Computed values

formula & space group & case & method & remark & result \\
\hline
NaNbO$_{2}$S & P4/mmm & at p = 5 GPa & B3LYP+D3(BJ) & - & theoretical minimum direct energy gap 2.107 eV \\
CdHgSTe & P3m1 & ε$_{biax}$ = -1.5% in the (0001) plane & SevenNet-l3i5 (machine-learned potential) & without LO-TO splitting & highest-frequency Γ mode without LO–TO splitting 246 cm^-1 \\
Ni$_{6}$GaBi & Pmm2 & - & BLYP & - & theoretical band-gap energy 0.0 eV \\
Sn$_{3}$HfO$_{8}$ & P2 & - & HSE06@PBE & - & theoretical band-gap energy 4.0 eV \\